DFT results

Calculations on the neutral Ge vacancy (V_Ge) (site 1 of 2) in GeSi₂N₄ in Pm (42 atoms per supercell, pure elements as reference) with RPBE+D3 (remark: doubtful: it includes the strain energy of another functional's geometry) yield a defect formation energy of 8.28 eV.
With DFT (r2SCAN), we obtain for the (010) surface of TiGeO4 in Cmmm (16.3 Å film) an ionization potential of 8.01 eV.